Calculated properties

The point defect Si(i)^0 in tugtupite (Na4BeAlSi4O12Cl) (46-atom cell) was studied in PBEsol, where its cell spin magnetic moment equals 2 μB and its highest spin moment of any atom equals 0.559 μB. The point defect Va(N)^0 in yttrium indium aluminum nitride (YInAl2N4) (I-4) (40-atom cell) was studied in r2SCAN+rVV10, where its cell spin magnetic moment equals 1 μB and its highest spin moment of any atom equals 0.056 μB. Within LDA, Sb substituting for Te in KNaCu2Te2 (P-3m1) (1 in 8) (remark: doubtful) is found to have a cell spin magnetic moment of 0.000 μB and a highest spin moment of any atom of 0.000 μB. Within r2SCAN0, the point defect Cu(i)^0 in yttrium ruthenium oxide (Y3RuO6) (R-3) (40-atom cell) is found to have a cell spin magnetic moment of 3 μB and a highest spin moment of any atom of 1.708 μB.